| compound | system | method | remark | log10 of the equilibrium fractional coverage by the intact molecule, ignoring reactions (250 °C) |
|---|---|---|---|---|
| amorphous SiO2 with 4.1 OH per nm² | RuO4 adsorbed on a full inhibitor layer of HCOOH (bound by HCOOH + OH* → CHO2* + H2O; 4.1 per nm²), less one molecule per cell,, 1.45 nm² cell, gas at 10 Pa | transition-state theory on optB88-vdW//r2SCAN+rVV10 | not checked against measurements; one patch of a glass that a learned potential made; the slab has a lower form; with estimated vibrations | -5.0 |